Computed values

compound; system; functional; remark; Bader effective charge of iridium in the ground state [e]; Bader charge on Ir in the core-hole state, including the charge of the hole [e]
(111) surface of iridium with 25% of its fcc hollows occupied by oxygen in a 2×2 superstructure; "surface Ir atom (bonded to 9 Ir, and to 2 C of the adsorbate; 1.0 Å below the adsorbate-free surface's top heavy atom) beside intact adsorbed hexafluorobutadiene, at a coverage of 0.98/nm²"; r2SCAN on r2SCAN+rVV10 geometries; "at best metastable, as a reacted form is lower; a bond of the surface opens"; 0.07; -0.09